Relaxed structures from a DFT study of the reaction Rh(C2H4)2* → Rh(C2H4)* + C2H4* on Al/Rh-terminated RhAl(110) precovered with 4.0 Al(CH3) per nm²

They can include metastable forms and reference structures, such as a clean host or a free molecule. Learned potentials proposed many of the starting structures, and made any amorphous part.

A slab (Al36C4H12Rh32), relaxed in rev-vdW-DF2 with the first 32 atoms held:
84
Lattice="10.3569 0 0 -3.4523 9.7646 0 0 0 25" pbc="T T F"
Rh 0.863 1.221 6
Al 3.452 1.221 6
Rh 6.042 1.221 6
Al 8.631 1.221 6
Al 0 3.662 6
Rh 2.589 3.662 6
Al 5.178 3.662 6
Rh 7.768 3.662 6
Rh -0.863 6.103 6
Al 1.726 6.103 6
Rh 4.315 6.103 6
Al 6.905 6.103 6
Al -1.726 8.544 6
Rh 0.863 8.544 6
Al 3.452 8.544 6
Rh 6.042 8.544 6
Al 0 0 8.114
Rh 2.589 0 8.114
Al 5.178 0 8.114
Rh 7.768 0 8.114
Rh -0.863 2.441 8.114
Al 1.726 2.441 8.114
Rh 4.315 2.441 8.114
Al 6.905 2.441 8.114
Al -1.726 4.882 8.114
Rh 0.863 4.882 8.114
Al 3.452 4.882 8.114
Rh 6.042 4.882 8.114
Rh -2.589 7.324 8.114
Al 0 7.324 8.114
Rh 2.589 7.324 8.114
Al 5.179 7.324 8.114
Rh 0.879 1.208 10.188
Al 3.447 1.22 10.24
Rh 6.023 1.244 10.22
Al 8.649 1.232 10.236
Rh 2.63 3.639 10.219
Al 0 3.663 10.248
Rh 7.727 3.686 10.218
Rh -0.879 6.115 10.189
Al 1.71 6.091 10.24
Rh 4.332 6.079 10.223
Al 6.909 6.104 10.241
Al -1.726 8.543 10.219
Rh 0.856 8.539 10.194
Al 3.452 8.543 10.242
Rh 6.049 8.549 10.193
Al 5.177 3.662 10.274
Rh 2.585 0.021 12.296
Rh 9.494 2.417 12.254
Rh 0.865 4.909 12.256
Al 5.183 7.333 12.309
Rh 7.769 7.302 12.297
Rh 2.593 7.352 12.32
Rh 4.31 9.737 12.315
Al 1.713 9.759 12.312
Al 6.974 2.382 12.401
Al 1.653 2.488 12.381
Al -1.655 4.841 12.393
Al 3.39 4.937 12.437
Rh 4.304 2.447 12.482
Rh 6.051 4.877 12.482
Al 0.004 7.334 12.517
Al 6.899 9.755 12.514
Al 3.27 1.065 14.323
Al 7.03 6.293 14.322
Al 3.441 8.556 14.271
Al 5.253 3.607 14.405
C 3.416 8.611 16.233
C 3.046 0.841 16.259
C 7.141 6.588 16.26
H 2.201 0.159 16.442
C 5.422 3.492 16.359
H 7.434 7.633 16.448
H 2.601 8 16.65
H 4.367 8.234 16.643
H 3.297 9.646 16.594
H 3.942 0.391 16.719
H 5.304 2.458 16.714
H 6.406 3.854 16.692
H 7.911 5.941 16.71
H 2.843 1.789 16.778
H 6.194 6.393 16.785
H 4.655 4.103 16.863
